## cubic SnGe4SiN8 in F-43m, No. 216
MGGAC results
theoretical widest gap near the Fermi level: 2.930 eV
theoretical gap between filled and empty levels: 2.930 eV

## monoclinic BiIn3Se6 (bismuth indium selenide) in P2_1/m, No. 11
LDA results
theoretical widest gap near the Fermi level: 0.952 eV
theoretical gap between filled and empty levels: 0.952 eV

## Ba2SiTe4 in P21/m, Sr substituting for Ba (site 2 of 2), 1 in 8
DD-RSH-CAM+SOC results
theoretical widest gap near the Fermi level: 1.889 eV
theoretical gap between filled and empty levels: 1.889 eV

## tetragonal germanium(IV) oxide (GeO2) in I-4, No. 82
HLE16 results
theoretical widest gap near the Fermi level: 4.723 eV
theoretical gap between filled and empty levels: 4.723 eV
expt.: GeO2 (rutile, P42/mnm): optical gap 5.35 eV (direct-allowed transition)